## monoclinic zirconia (P2₁/c), Ge–Nb defect pair (Ge_Zr–Nb_Zr), charge -2, spin 1/2, about C1 symmetry, nucleus: O with 1 Ge at 2.02 Å, 1 Zr at 2.05 Å and 1 Nb at 2.06 Å, 2.06 Å from the atom with the most spin
HSE results
principal ¹⁷O hyperfine value (smallest in size): -4.13 MHz
principal ¹⁷O hyperfine value (middle in size): 7.21 MHz
principal ¹⁷O hyperfine value (largest in size): 7.97 MHz
core-polarization part of the isotropic ¹⁷O hyperfine coupling: 1.42 MHz

## ordered Hf₀.₅Zr₀.₅O₂ (Pc), C–Ga defect pair (C_O–Ga_Hf), polar orthorhombic phase, Hf and Zr in alternate (001) planes, charge 0, spin 1/2, on the O site with 2 Hf and 1 Zr at a mean 2.11 Å, about C1 symmetry, nucleus: O with 1 C at 1.44 Å, 1 Hf at 2.11 Å and 2 Zr at 2.24 to 2.83 Å, 1.44 Å from the atom with the most spin
HSE results
remark: this charge is never the stable one
principal ¹⁷O hyperfine value (smallest in size): 5.15 MHz
principal ¹⁷O hyperfine value (middle in size): 7.41 MHz
principal ¹⁷O hyperfine value (largest in size): -30.3 MHz
core-polarization part of the isotropic ¹⁷O hyperfine coupling: 8.59 MHz

## α-alumina (R-3c), Ga–La defect pair (Ga_Al–La_Al), charge -1, spin 1/2, about C1 symmetry, nucleus: O with 3 Al at 1.82 to 1.94 Å, 1 Ga at 2.13 Å and 1 La at 2.80 Å, 2.13 Å from the atom with the most spin
HSE results
remark: this charge is never the stable one
principal ¹⁷O hyperfine value (smallest in size): -163 MHz
principal ¹⁷O hyperfine value (middle in size): -163 MHz
principal ¹⁷O hyperfine value (largest in size): -215 MHz
core-polarization part of the isotropic ¹⁷O hyperfine coupling: 11.4 MHz

## baddeleyite-type hafnium oxide, Te replacing O, charge +1, spin 1/2, on the O site with 3 Hf at a mean 2.08 Å, about C1 symmetry, nucleus: O with 3 Hf at 2.05 to 2.16 Å, 3.18 Å from the atom with the most spin
HSE results
remark: this charge is never the stable one
principal ¹⁷O hyperfine value (smallest in size): -5.62 MHz
principal ¹⁷O hyperfine value (middle in size): -5.88 MHz
principal ¹⁷O hyperfine value (largest in size): -16.0 MHz
core-polarization part of the isotropic ¹⁷O hyperfine coupling: 2.60 MHz

## MgO (Fm-3m), Nb on Mg's site, charge +1, spin 1, about D4h symmetry, nucleus: O with 5 Mg at 2.06 to 2.13 Å and 1 Nb at 2.18 Å, 2.18 Å from the atom with the most spin, mean of 2 alike
HSE results
principal ¹⁷O hyperfine value (smallest in size): -3.84 MHz
principal ¹⁷O hyperfine value (middle in size): -3.84 MHz
principal ¹⁷O hyperfine value (largest in size): 5.89 MHz
core-polarization part of the isotropic ¹⁷O hyperfine coupling: 3.56 MHz